DFT-PBEsol predicts that Ru in P63/mmc (in tension along [0001], other stresses relaxed) (remark: past the first instability in r2SCAN) has a true tensile stress at 7.5% strain of 37.0 GPa, a true tensile stress at 10% strain of 45.3 GPa, a true tensile stress at 12.5% strain of 51.2 GPa, a true tensile stress at 15% strain of 54.2 GPa, a true tensile stress at 17.5% strain of 54.9 GPa and a true tensile stress at 20% strain of 54.5 GPa.
ωB97X-D3(BJ) gives gaseous Nb(SH)5⁻ (doublet, anion of: pentakis(sulfanyl)niobium) a shortest centre–ligand Nb–S bond distance of 2.393 Å, a longest centre–ligand distance r_max(Nb–S) of 2.440 Å, a smallest S–Nb–S bond angle of 86 degrees and a max. bond angle S-Nb-S of 164 degrees.
r2SCAN+rVV10 gives tetragonal (P42/nmc) Hf0.5Zr0.5O2 with Ca on 3.12% of the cation sites and compensating vacancies on 1.56% of the O sites (clamped to the polar phase's (111) plane at +2% biaxial strain, in its own lowest orientation, one quasi-random Zr16Hf15CaO63 cell) (remark: not checked against measurements; the tetragonal cell is distorted, and is tetragonal only on average) a minimum pseudocubic lattice parameter of 5.098 Å, an intermediate edge length of the pseudocubic cell of 5.098 Å and a pseudocubic long-axis length of 5.227 Å.
B2GP-PLYP-D3(BJ)//ωB97X-D3(BJ) predicts that the gas-phase dissociative ionization e⁻ + MnCp(OH) → MnCp⁺ + OH + 2 e⁻ (remark: not checked against measurements) has a thermodynamic threshold energy at 0 K of 10.89 eV.
scalar-relativistic LDA gives an isolated pair of neutral Ar and Sr atoms (lowest electronic state found, relative to the separate atoms) (remark: not checked against measurements) an interaction energy at a separation of 3.25 Å of 0.047 eV, an interaction energy at a separation of 3.5 Å of 0.002 eV, an interaction energy at a separation of 3.75 Å of -0.022 eV and an interaction energy at a separation of 4 Å of -0.034 eV.
a collision-limit estimate on PBE0-D3(BJ) gives the gas-phase reaction SnH3(OiPr) → SnH2(OiPr) + H (remark: not checked against measurements) an upper limit of log10 k∞ (k∞ in s⁻¹) at 200 °C of -15.9, an upper limit of log10 k∞ (k∞ in s⁻¹) at 300 °C of -10.2 and an upper limit of log10 k∞ (k∞ in s⁻¹) at 400 °C of -6.1.
rev-vdW-DF2 with HSE06 band edges predicts that Ta on Nb's site in B-Nb2O5 in C2/c (with the pure elements as reservoirs) (remark: not checked against measurements) has a formation energy with the Fermi level at midgap of -0.59 eV and a q minimizing the formation energy E_f(q) at E_F = E_g/2 above the VBM of 0.00 e.
HSE06 on r2SCAN geometries predicts that Ga-substituted 4H-SiC (P63mc, 6.25% of C atoms replaced, dopant density 3.0×10²¹ cm⁻³) (ordered array of neutral impurities on hexagonal (h) sites, 4 nearest-neighbor Si, pure host's r2SCAN lattice, local symmetry 3m, spin-orbit coupling neglected) (remark: not checked against measurements) has a computed undoped band-gap energy E_g0 of 3.137 eV.
B2GP-PLYP-D3(BJ)//ωB97X-D3(BJ) predicts that the gas-phase dissociative ionization e⁻ + SnMe2(NH2)2 → SnMe2(NH2) + NH2⁺ + 2 e⁻ (remark: not checked against measurements) has a thermodynamic threshold energy at 0 K of 14.26 eV.
r2SCAN+rVV10 gives the band of the antisymmetric deformation of SiH3 bonded to Ge (2 modes per cell) at the reacting site before the step SiH3* → SiH* + H2(g) (at two bonded surface atoms (Ge-SiH3 and Ge-H)) on Ge(110) surface with all other sites capped by H (1.4 nm² surface cell) a ν̃_harm of the band's lowest-wavenumber component of 934 cm⁻¹ and a harmonic wavenumber of the highest mode in the band of 942 cm⁻¹.
optB88-vdW//rev-vdW-DF2 gives the reaction Al(CH3)Cl2* → AlCl2* + CH3* on Al-terminated θ-CuAl2(001) (remark: the same calculation in rev-vdW-DF2 missed its lab check) an activation energy (E_a) relative to the adsorbed reactant state of 0.79 eV and a transition-state energy relative to the gas-phase reactant of -0.95 eV.
CCSD(T)//ωB97X-D3(BJ) predicts that the gas-phase dissociation SiMe(CF3) → SiMe + CF3 (remark: not checked against measurements) has a bond strength (BDE, 0 K) of 3.16 eV.
rev-vdW-DF2 predicts that the Al–I scission step Al(CH3CH(CH2)CH3)I(a) → Al(CH3CH(CH2)CH3)(a) + I(a) on the γ-TiAl(110) slab with Al termination (remark: this method puts whole depositions too far uphill) has an energy change of the surface reaction, each species adsorbed on its own of 0.02 eV.
rev-vdW-DF2 predicts that the reaction Mo(N(CH3)2)3(NH)* → Mo(HN(CH3)2)(N(CH3)2)2N* on Mo/N-terminated β-Mo2N(001) (remark: this method puts whole depositions too far uphill) has an energy change of the surface reaction, each species adsorbed on its own of 0.05 eV.
DD-r2SCAN gives Cu on In's site in zinc-blende InP in F-43m (in its lowest form at each charge) a ΔV_rel (q = -2, E_F = E_V) of -16.9 Å3, a relaxation volume in charge state -2 with the Fermi level at the conduction band minimum of -45.0 Å3, a sensitivity of the defect formation energy to biaxial tensile strain in the (001) plane, charge state -2, electron chemical potential at the VBM of 68 meV/% and a dE_f/dε (uniaxial stress ∥ [110], tensile ε > 0, q = -2, E_F = E_VBM) of 34 meV/%.
CCSD(T)//ωB97X-D3(BJ) gives the unimolecular decomposition of YFCl2(g) to YCl2(g) and F(g) (remark: not checked against measurements) a bond strength (BDE, 0 K) of 6.83 eV.
r2SCAN+rVV10 predicts that Hf0.5Zr0.5O2:Si (Pca2₁, Si on 6.25% of cation sites) (zero stress, one Hf15Zr15Si2O64 special quasirandom structure (SQS)) has an ECN of Si of 4.9, a mean bond length around Si of 1.739 Å, an ECN of Hf of 6.3, a mean bond length around Hf of 2.115 Å, an ECN of Zr of 6.5 and a mean bond length around Zr of 2.133 Å.
r2SCAN on HSE06 geometries predicts that O on N's site next to a vacancy of Al in wurtzite AlN in P63mc (charge 0, spin 1, about Cs symmetry, nucleus: N with 3 Al at 1.87 to 1.88 Å, with the most spin, mean of 2 alike) has a ¹⁴N quadrupole coupling constant e²qQ/h of 4.78 MHz and a Voronoi spin population of the atom of 0.720 electrons.
PBEsol on r2SCAN geometries gives one impact of a neutral 25 eV Ar atom on amorphous SiO2 with free OH at a surface density of 1.4 groups/nm² (incident along the normal, aimed at a point 0.1 Å from the highest Si atom, on a line that passes 1.28 Å from O at the top and 1.96 Å from H 0.1 Å above the top, slab at 0 K, at the moment of the greatest force on the projectile) (remark: not checked against measurements; one trajectory, not a mean; a learned potential made the glass) an E_pot relative to the resting slab plus the isolated projectile of 11.43 eV.
B3LYP-D4/C-PCM predicts that the fifth transition state in the aqueous cleavage of the Si-N bond of Si(NHSiH3)2(NH2)-NH2 (a cluster model of silicon nitride) by water (helped by H3PO4) (3 further explicit waters, etchant at 1 mol/L, associative path; at this point: Si-O breaks) has a distance between the central Si and the leaving N of 1.931 Å and an imag. freq. (abs. value) of 61 cm⁻¹.
r2SCAN+rVV10 predicts that an unsupported (100) nanosheet comprising 6 cationic layers of m-HfO2 (P21/c) (zero adsorbate coverage) (remark: the same calculation in HSE06 missed its lab check; the k-mesh can miss a band edge) has an ionization energy from the bulk VBM averaged over both surfaces of 7.94 eV.
DFT-PBEsol predicts that gallium- and antimony-doped TiO2 anatase (1 Ga and 1 Sb in place of titanium in 8 formula units) (stress-free P-42m cell, most stable atomic arrangement found) (remark: not checked against measurements) has a lowest optical phonon frequency at q = 0 (24-atom cell, no non-analytic correction) of 65 cm⁻¹ and a highest optical phonon frequency at q = 0 (24-atom cell, no non-analytical correction) of 806 cm⁻¹.
DFT-HSE06 gives a V(O)-Al(Ti) pair in anatase O2Ti (charge +2, spin 1/2, about C1 symmetry, nucleus: Ti with 6 O at 1.86 to 2.05 Å, 2.05 Å from the atom with the most spin) (remark: the defect's images may have set the spin's place) a ⁴⁷Ti principal hyperfine coupling constant (smallest in magnitude) of 3.05 MHz, a ⁴⁷Ti principal hyperfine coupling constant (intermediate in magnitude) of 3.66 MHz, a ⁴⁷Ti principal hyperfine coupling constant (largest in magnitude) of 3.75 MHz and a core contribution to A_iso(⁴⁷Ti) of -1.38 MHz.
rev-vdW-DF2 gives C2H6 bound to the Si-terminated (210) face of HfSi (unit cell with b < c < a) (remark: this method missed its lab check) an adsorption energy ΔE_ads (exothermic negative) of -0.42 eV and a reaction energy of formation from gaseous CH4 and gaseous H2 of 0.29 eV.
HSE06 (relaxed in HSE06) gives F interstitial in amorphous In-Ga-Zn-O (In:Ga:Zn = 3:1:1) (site where it relaxes to a fluoride ion in the -1 charge state, d(F–In) = 2.23, 2.35, 2.52 Å, E_F = E_C, μ_F = ½E(F2)) (remark: a learned potential made the glass; not checked against measurements; one site in one model) a formation energy at charge -1 of -2.99 eV.
rev-vdW-DF2 gives a single copper atom substituted into the tungsten lattice 3.1 Å beneath the (100) face a vertical position of Cu above the clean surface's outermost atoms of -3.14 Å, a Cu off-centering distance of 0.08 Å, a shortest d(Cu–W) of 2.67 Å, a QTAIM charge of Cu of -0.20 e and a maximum host-atom displacement Δr_max of 0.07 Å.
ωB97M-V//ωB97X-D3(BJ) predicts that the gas-phase dissociative ionization e⁻ + Sn(nBu)Cl2 → SnCl2⁺ + nBu + 2 e⁻ (remark: not checked against measurements) has a thermodynamic threshold energy at 0 K of 10.85 eV.
r2SCAN on r2SCAN+rVV10 geometries gives a B atom (bonded to 4 H and B) of intact adsorbed B2H6 on clean C54 TiSi2(001) surface (θ = 0.64 nm⁻²) (remark: the thin slab distorts; the surface is metastable, as it has a lower form; at best metastable, as a reacted form is lower) a ground-state Bader charge of B of 1.80 e.
DFT-r2SCAN gives tetragonal (P42/nmc) ZrO2 with Er on 6.25% of the cation sites and compensating vacancies on 1.56% of the O sites (clamped to the polar phase's (001) plane at +2% biaxial strain, in its own lowest orientation, one quasi-random Zr30Er2O63 cell) (remark: not checked against measurements; the tetragonal cell is distorted, and is tetragonal only on average; 4f levels left out) a computed band gap E_g (counting any defect levels) of 4.55 eV.
LC-ωPBE-D3(BJ)/SMD//B3LYP-D4 gives neutral aqueous hydrolysis of Si(GeH3)F2–GeH3 (a cluster mimicking SiGe) at the Si–Ge bond (neat H₂O, associative path, 3 added explicit H₂O) (remark: this method missed its lab check; ωB97M-V's barriers for Ge and SiGe are far above those from measured etch rates) a free energy of activation ΔG_act (25 °C, max. rise from reactants or any prior minimum) of 77.5 kJ/mol and a log10 of the pseudo-first-order Eyring rate constant per bond in s⁻¹ at 25 °C in pure water of -0.8.
r2SCAN+rVV10 predicts that rutile-phase TiO2 ((100) film strained 25% of the way to the lattice of SnO2, space group Pnn2) (remark: not checked against measurements) has an energy cost of straining the stress-free cell of 20.8 meV per formula unit, an average in-plane normal stress (positive in tension) of 5.4 GPa, an in-plane misfit strain from the basal lattice constant (tensile positive) of 0.89 % and an imposed in-plane lattice strain via the c-axis length (+ = tensile) of 2.12 %.
binary-encounter-Bethe (BEB) theory on Hartree-Fock orbitals with an ωB97M-V threshold gives gaseous SnClI (name: chloroiodotin) (remark: not checked against measurements) a 70 eV total electron ionisation (EI) cross-section of 12.4 Å², a 100 eV total electron ionisation (EI) cross-section of 11.3 Å², a 200 eV total electron ionisation (EI) cross-section of 8.24 Å², a 500 eV total electron ionisation (EI) cross-section of 4.51 Å² and a 1000 eV total electron ionisation (EI) cross-section of 2.66 Å².